First-principles data

Within SevenNet-0 (machine-learned potential), Ca2Pd3Sn2 (space group R3m) is found to have an arithmetic mean of the Voigt and Reuss shear moduli of 20.83 GPa, a Young's modulus (Voigt–Reuss–Hill average) of 56.42 GPa, a C11 of 97.85 GPa, a C12 of 56.57 GPa, a C13 of 47.78 GPa and a C33 of 84.28 GPa. The (11-20) surface of 2H-YCuO2 (space group P63/mmc) (3.5 Å film) was studied in LDA, where its ionization potential (IP) equals 5.40 eV. Within HSE06, Ga_{Si} (next to 6 Co, 1 Fe and 6 Si) in Co3FeSi4 (space group R3) (1/16 substitution) is found to have a ΔE_sub of 0.64 eV. AuIn2Ni3 (space group P-6m2) was studied in PBEsol, where its density of states N(E) averaged over approximately E_F ± 0.4 eV equals 0.723 states/eV per atom. Within LDA, Sr2Ga2Ge (space group C2/m) is found to have a density of states N(E) averaged over approximately E_F ± 0.4 eV of 0.440 states/eV per atom. MnSe4Sn (space group C2/m) was studied in r²SCAN+rVV10, where its average interlayer spacing equals 5.941 Å. Within HISS, a 2D slab of S2Sb6Se2Te5 (space group C2/m) (2-layer) is found to have a calculated band gap E_g of 0.98 eV. Co2In4Sc3 (space group P-6) was studied in PBEsol, where its density of states N(E) averaged over approximately E_F ± 0.4 eV equals 0.606 states/eV per atom, its spin polarization around the Fermi energy equals -10.81 % and its largest local spin magnetic moment μ_spin equals 0.523 Bohr magnetons. Within SevenNet-0 (machine-learned potential), V_{Ge} (q = 0) (site 3 of 4) in CGe4Sn3 (space group P3m1) (32-atom supercell, referenced to the pure elements) (remark: doubtful: it relaxed to a cell whose proportions differ from the given one's by over 8%) is found to have a formation enthalpy of 0.29 eV. Within r2SCAN, a Hf4MnRh3(110) slab (space group P4/mmm) (4.5 Å thick layer) (remark: doubtful) is found to have an E_surf of 1.70 J/m^2. V_{Hg} (q = 0) in CdGeHgSe4 (space group I-4) (cell size N_atoms = 35) was studied in B3LYP (remark: doubtful), where its calculated maximum bandgap in the neighbourhood of the Fermi energy equals 1.379 eV. Within HSE12s, GeP4SiZn2 (space group I-4) is found to have a calculated band gap E_g of 1.97 eV. Sb_{In} (11-fold site) in In3Pd2 (space group P-3m1) (1/18 substitution) was studied in PBEsol, where its ΔE_sub equals 0.32 eV. ZrPd3Hg4 (space group I4/mmm) was studied in rSCAN, where its density of states N(E) averaged over approximately E_F ± 0.4 eV equals 0.778 states/eV per atom. Cd_{In} in InLaSc (space group P4/nmm) (1/8 substitution) was studied in r2SCAN, where its ΔE_sub equals 0.78 eV. Within PBEsol, the (101) surface of ScGe (space group I41/amd) (7.6 Å film) is found to have an E_surf of 1.54 J/m^2.